{"formula": "α-NaMnO2", "sg": "C2/m, #12", "case": "temperature: 300", "xc": "DFT-HSE06", "share of the heat-carrying phonons' scattering that is by four-phonon collisions at 300 K by the Boltzmann equation in HSE06 [%]": 18.3, "free path beyond which half of the heat is carried at 300 K by the Boltzmann equation in HSE06 [nm]": 13.7}
{"formula": "triclinic Gd3CuO6", "sg": "P-1, #2", "case": "temperature: 300", "xc": "DFT-HSE06", "share of the heat-carrying phonons' scattering that is by four-phonon collisions at 300 K by the Boltzmann equation in HSE06 [%]": 14.1, "free path beyond which half of the heat is carried at 300 K by the Boltzmann equation in HSE06 [nm]": 22.8}
{"formula": "rhombohedral La2FeAlO6", "sg": "R-3, #148", "case": "temperature: 300", "xc": "DFT-HSE06", "share of the heat-carrying phonons' scattering that is by four-phonon collisions at 300 K by the Boltzmann equation in HSE06 [%]": 17.6, "free path beyond which half of the heat is carried at 300 K by the Boltzmann equation in HSE06 [nm]": 2.5}
{"formula": "rhombohedral Ca3MnO4", "sg": "R-3m, #166", "case": "temperature: 300", "xc": "DFT-HSE06", "share of the heat-carrying phonons' scattering that is by four-phonon collisions at 300 K by the Boltzmann equation in HSE06 [%]": 19.0, "free path beyond which half of the heat is carried at 300 K by the Boltzmann equation in HSE06 [nm]": 6.2}
{"formula": "PbNiF6", "sg": "R-3", "case": "temperature: 300", "xc": "DFT-HSE06", "share of the heat-carrying phonons' scattering that is by four-phonon collisions at 300 K by the Boltzmann equation in HSE06 [%]": 13.9, "free path beyond which half of the heat is carried at 300 K by the Boltzmann equation in HSE06 [nm]": 19.0}